DFT results

Calculations on La5AgTi2O7S5 (space group Pnma) with DFT-r2SCAN yield a magnetic moment of 0.00 μ_B/atom.

Calculations on Ca2MgSe3 (space group I4/mmm) with HSEsol yield a magnetic moment of 0.00 μ_B/atom.

With r²SCAN+rVV10, we obtain for CaEuO2 (space group R-3m) (remark: the magnetic order is undecided) a magnetic moment of 0.00 μ_B/atom.

Calculations on Pb2MgTeO6 (space group R-3) with r²SCANh yield a magnetic moment of 0.00 μ_B/atom.

With DFT-r2SCAN, we obtain for Zr3Ni4Ge4 (space group Immm) a magnetic moment of 0.00 μ_B/atom.

With DFT-PBE, we obtain for W2Al (space group I4/mmm) a magnetic moment of 0.00 μ_B/atom.

Calculations on AlICl6 (space group P21) with r²SCAN+rVV10 yield a magnetic moment of 0.00 μ_B/atom.

Calculations on B7C2N7 (space group R3m) with DFT-r2SCAN yield a magnetic moment of 0.00 μ_B/atom.

With r²SCAN+rVV10, we obtain for half-Heusler ZrCoBi a magnetic moment of 0.00 μ_B/atom.

Calculations on Dy2TeS2 (space group P-3m1) with DFT-r2SCAN (remark: 4f moments left out) yield a magnetic moment of 0.00 μ_B/atom.

Calculations on TiCl2F (space group Immm) with DFT-r2SCAN yield a magnetic moment of 0.00 μ_B/atom.

With HSEsol, we obtain for AgAlSnSe4 (space group I-4) a magnetic moment of 0.00 μ_B/atom.

With DFT-HSE06, we obtain for RbBiF4 (space group P-3m1) a magnetic moment of 0.00 μ_B/atom.

With DFT-r2SCAN, we obtain for Ta2WRu5B2 (space group P4/mbm) a magnetic moment of 0.00 μ_B/atom.

Calculations on Co5N (space group I4/m) with DFT-r2SCAN yield a magnetic moment of 1.39 μ_B/atom.

Calculations on LiMg2Zr4Cu (space group P4/mmm) with DFT-r2SCAN yield a magnetic moment of 0.00 μ_B/atom.

Calculations on Fe2O3(OH) (space group C2/m) with r²SCAN+rVV10 yield a magnetic moment of 0.00 μ_B/atom.

Calculations on GaBS3 (space group Cc) with HSEsol yield a magnetic moment of 0.00 μ_B/atom.

Calculations on Sr2Ag2In (space group P4/mbm) with DFT-r2SCAN yield a magnetic moment of 0.00 μ_B/atom.

With DFT-r2SCAN, we obtain for (H3O)CoF3 (space group R3c) a magnetic moment of 0.00 μ_B/atom.

Calculations on Mn2SiO4 (manganese(II) orthosilicate) (space group I-42d) with DFT-r2SCAN yield a magnetic moment of 0.00 μ_B/atom.

With r²SCAN+rVV10, we obtain for CrAsTe3 (space group R-3m) (remark: the magnetic order is undecided) a magnetic moment of 0.00 μ_B/atom.

Calculations on TlInBrCl (space group P21/m) with r²SCAN+rVV10 yield a magnetic moment of 0.00 μ_B/atom.

With DFT-r2SCAN, we obtain for YOBr (yttrium oxybromide) (space group P4/nmm) a magnetic moment of 0.00 μ_B/atom.

Calculations on Li7V2O2Br9 (space group Immm) with r²SCAN+U+rVV10 yield a magnetic moment of 0.00 μ_B/atom.

With DFT-r2SCAN, we obtain for Pd3Se2S4 (space group C2/c) a magnetic moment of 0.00 μ_B/atom.

With r²SCAN+rVV10, we obtain for stannite-type CuZn2GaS4 a magnetic moment of 0.00 μ_B/atom.

With DFT-r2SCAN, we obtain for AlN (aluminum nitride) (space group P42/mnm) a magnetic moment of 0.00 μ_B/atom.

Calculations on chalcopyrite MnSnAs2 with DFT-r2SCAN yield a magnetic moment of 0.00 μ_B/atom.

With DFT-r2SCAN, we obtain for NiNb4S8 (space group P63/mmc) a magnetic moment of 0.13 μ_B/atom.

With r²SCAN+U, we obtain for Na2VO3 (space group Fddd) (remark: the magnetic order is undecided) a magnetic moment of 0.17 μ_B/atom.

With rev-vdW-DF2, we obtain for NiAs-type CuSn a magnetic moment of 0.00 μ_B/atom.